{"compound": "clean Cu(111)", "system": "surface Cu atom (bonded to 9 Cu, and to N of the adsorbate; 0.1 Å above the adsorbate-free surface's top heavy atom) beside intact adsorbed aniline, coverage 1.14 per nm²", "method": "RPBE ΔSCF on r2SCAN+rVV10 geometries", "remark": "its lab check passed, but had no case like this", "core-level Cu 2p3/2 binding energy (from the Fermi level, calibrated to one measured line) [eV]": 932.55, "core-level Cu 2p3/2 binding-energy shift (relative to the substrate's own line) [eV]": -0.26}